VSe2H (R3m), sheet, 1 layer
functional: rVV10
theoretical bandgap: 1.43 eV

Mg2Sc3Ni3 (P63/mcm), neutral Sc-on-Mg antisite, 32-atom cell
functional: DFT-HSE06
N(E) within ~0.4 eV of EF: 0.635 states/eV per atom

(110) ordered Mg₀.₈Zn₀.₂Rh surface (P4/mmm), film thickness 4.3 Å
functional: DFT-PBEsol
γ_surf: 1.65 J/m2

(10-10) NiScSn surface (P-62m), film thickness 18.5 Å
functional: DFT-r2SCAN
theoretical bandgap: 0.00 eV

NPtSbSr₂ (P4/mmm)
functional: BEEF-vdW
N(E) within ~0.4 eV of EF: 0.324 states/eV per atom

Ag₂I₄Zn (Pmn2₁), point defect Hg_Zn, 1-in-4 replacement
functional: DFT-HSE06
energy of substitution: 0.99 eV

(001) Co₃TaTi₂ surface (Imma), film thickness 11.8 Å
functional: DFT-r2SCAN
average nearest-neighbor distance ⟨dNN⟩: 2.483 Å
height difference between the highest and lowest nuclei in the film: 10.24 Å
shortest nearest-neighbor distance: 2.362 Å

AgHfPd₂ (P4/mmm), point defect Ta_Hf, 1-in-8 replacement
functional: DFT-r2SCAN
unit cell dimension a: 3.405 Å
unit-cell parameter c: 5.787 Å
mean distance between the dopant and its 10 nearest neighbours: 2.785 Å
change in cell volume per atom: -0.510 %